Computed values

We ran r2SCAN shifted to the HSE06 gap on Dy3S2Cl5 (Pnma) and found that its refractive index in the long-wavelength limit is 2.10, its high-frequency dielectric constant ε_∞ is 4.40, its optical constant n at 589 nm is 2.16, its Δn (long-wavelength limit) is 0.084, its birefringence Δn at 589 nm is 0.100 and its Abbe coefficient is 24.
When YNiP (P63/mmc, no. 194) is calculated with DFT-HSE06, the theoretical energy band gap is 0.00 eV.
When Rb3Sr2RhO6 (C2/m, no. 12) is calculated with DFT-r2SCAN, the net spin moment is 0.17 μB/atom.
When SrZrSb2 (R3m, no. 160) is calculated with r2SCAN+rVV10, the average interband contribution to Im(ε) in the 800–2500 nm range is 17.
We ran DFT-r2SCAN on Sr3PdGa3Ge2 (P-62m, no. 189) and found that its Pd quadrupolar coupling constant C_Q (absolute value) is 73.8 MHz, its highest ν_NQR(Pd) is 22.1 MHz, its principal EFG component V_zz at the Ga site is -5.33 ×10²¹ V/m², its gallium electric field gradient (EFG) asymmetry parameter is 0.16, its Ga quadrupolar coupling constant C_Q (absolute value) is 22.0 MHz and its highest ν_NQR(Ga) is 11.1 MHz.
We ran r2SCAN+U on CsTl2CeBr6 (P21/c) and found that its Ce spin moment magnitude (with SOC) is 1.00 μ_B and its net spin moment with SOC is 0.99 μB per formula unit.
When Sr2AgZn3Si4 (P-4m2, no. 115) is calculated with DFT-r2SCAN, the closest Zn–Si contact distance is 2.45 Å, the closest Ag–Si contact distance is 2.58 Å and the closest Sr–Si contact distance is 3.26 Å.
When BaIrGe2 (Cmcm, no. 63) is calculated with DFT-r2SCAN, the ρλ along the worst axis is 39.3 ×10⁻¹⁶ Ω m².
When Rb2Ce2MgSe6 (C2/m, no. 12) is calculated with r2SCAN+rVV10, the convex hull distance ΔE_hull is 68 meV per atom, the cohesive energy is 4.26 eV per atom and the crystallographic density D_x is 4.42 g/cm^3.
We ran r2SCAN+rVV10 on CsPb2InBr8 (P-1, no. 2) and found that its barycentre of the filled part of the In 5s band referenced to the valence band edge E_v is -5.78 eV, its occupation n_5p per In atom is 1.5, its occupation n_4p per Br atom is 5.4 and its barycentre of the filled part of the Br 4p band referenced to the valence band edge E_v is -1.45 eV.
When Ba3PbCl4F4 (P4mm) is calculated with DFT-r2SCAN, the electron density-of-states effective mass is 0.99 m_0, the effective conduction band density of states (300 K) is 2.5e+19 cm^-3, the splitting between the lowest and second-lowest conduction bands is 0.84 eV, the hole effective mass m_h* is 3.8 m_0, the hole DOS effective mass is 5.4 m_0 and the hole effective density of states (Nv) at room temperature is 3.1e+20 cm^-3.
When C14H14CdN2O5 (P-1) is calculated with r2SCAN+rVV10 shifted to the HSE06 gap, the refractive index in the long-wavelength limit is 1.75, the high-frequency dielectric constant ε_∞ is 3.05, the optical constant n at 589 nm is 1.78, the Δn (long-wavelength limit) is 0.210, the birefringence Δn at 589 nm is 0.234 and the Abbe coefficient is 26.
When La2Ni4SnGe3 (P-4m2, no. 115) is calculated with DFT-r2SCAN, the density of states at the Fermi level with spin-orbit coupling is 0.65 per eV per atom.
We ran DFT-r2SCAN on KMoSbO5 (P21/c, no. 14) and found that its formation energy is -1.99 eV per atom.
When Ca2Cu(PO4)2 (P-1, no. 2) is calculated with r2SCAN shifted to the HSE06 gap, the refractive index in the long-wavelength limit is 1.63, the high-frequency dielectric constant ε_∞ is 2.65, the optical constant n at 589 nm is 1.64, the Δn (long-wavelength limit) is 0.068, the birefringence Δn at 589 nm is 0.076 and the Abbe coefficient is 58.
When Tm2Fe2Si2C (C2/m, no. 12) is calculated with DFT-r2SCAN, the average Bader volume of Tm is 14.5 Å³, the average Bader volume of Fe is 13.2 Å³, the average Bader volume of Si is 18.5 Å³ and the average Bader volume of C is 12.7 Å³.
We ran DFT-r2SCAN on CoNiPd4 (C2/m, no. 12) and found that its net spin moment is 0.00 μB/atom.
We ran r2SCAN+rVV10 on C17H12BrCl4NO2 (P21, no. 4) and found that its average Bader charge of C is 0.21 e, its average Bader charge of H is 0.08 e, its average Bader charge of O is -1.19 e, its average Bader charge of N is -1.30 e, its average Bader charge of Br is -0.04 e and its average Bader charge of Cl is -0.19 e.
We ran DFT-r2SCAN on Mg5Pt4Cu (P4/mmm, no. 123) and found that its Pt-5d N(E_F) per eV per Pt atom is 0.12 and its Cu-3d N(E_F) per eV per Cu atom is 0.055.
When La3Cu4Ga2 (C2/m) is calculated with DFT-r2SCAN, the La-5d N(E_F) per eV per La atom is 0.95, the La-4f N(E_F) per eV per La atom is 0.13, the Cu-3d N(E_F) per eV per Cu atom is 0.10, the Ga-4s N(E_F) per eV per Ga atom is 0.040 and the Ga-4p N(E_F) per eV per Ga atom is 0.97.
When MoNiP2 (Pnma, no. 62) is calculated with DFT-r2SCAN, the ε_2 at 3 eV excluding the intraband (Drude) term is 14 and the ε_2 at 5 eV excluding the intraband (Drude) term is 15.
We ran r2SCAN+rVV10 shifted to the HSE06 gap on C8H20N2O10 (P21/c, no. 14) and found that its RI at 589 nm (vibration direction 38° from a) is 1.54, its n_b(589 nm) is 1.56 and its n (λ = 589 nm, E at 21° to c) is 1.59.
We ran DFT-HSE06 on C14H12N2NiO4 (P21/c, no. 14) and found that its theoretical energy band gap is 3.23 eV.
We ran DFT-r2SCAN on K2(HCO3)F·H2O (P21/m) and found that its dE_g/dP is 156 meV/GPa, its theoretical derivative of the band gap with respect to ln V is -4.29 eV, its theoretical dE_g^dir/d ln V is -4.29 eV and its bulk modulus of elasticity is 27.5 GPa.
We ran DFT-r2SCAN on Ca2CuGeSi2 (Fmmm) and found that its shear modulus is 54.5 GPa, its modulus of elasticity is 130 GPa, its Poisson's ratio is 0.19, its crystallographic density D_x is 3.66 g/cm^3, its bulk modulus of elasticity is 66.0 GPa and its universal anisotropy factor A_U is 0.73.
When LiGaUBr6 (P-31c, no. 163) is calculated with r2SCAN+U shifted to the HSE06 gap, the refractive index in the long-wavelength limit is 1.96, the high-frequency dielectric constant ε_∞ is 3.83, the optical constant n at 589 nm is 2.05, the Δn (long-wavelength limit) is 0.018, the birefringence Δn at 589 nm is 0.036 and the direct absorption onset at α = 1 μm⁻¹ is 2.45 eV.
When Cu4AgAu7 (P-1, no. 2) is calculated with DFT-r2SCAN, the ρλ along the worst axis is 11.9 ×10⁻¹⁶ Ω m².
We ran DFT-HSE06 on α-lanthanum sulfide and found that its theoretical energy band gap is 1.73 eV. When La2S3 (phase not stated) is measured, the band gap is 2.77 eV.
When NbPd2Au6 (C2/m, no. 12) is calculated with DFT-r2SCAN, the volume-specific absorption cross-section σ_abs/V of a small sphere in H₂O (400–700 nm) is 10 μm²/μm³ and the volume-specific absorption cross-section σ_abs/V of a small sphere in H₂O (700–1350 nm) is 4.0 μm²/μm³.
When CoCr(PO4)2 (P21/m) is calculated with r2SCAN+U shifted to the HSE06 gap, the n_b(589 nm) is 1.95, the RI at 589 nm (vibration direction 33° from a) is 2.06 and the n (λ = 589 nm, E at 35° to c) is 2.41.
We ran DFT-r2SCAN on Ba2Rh5B4 (Fmmm, no. 69) and found that its B quadrupolar coupling constant C_Q (absolute value) is 0.536 MHz and its highest ν_NQR(B) is 0.282 MHz.
When Ba2CeF8 (C2/m) is calculated with DFT-r2SCAN, the conduction-band effective mass is 30.00 m_0.